HSE06 gives Bi₃IrI₂ (No. 12) a calculated band gap of 0.00 eV.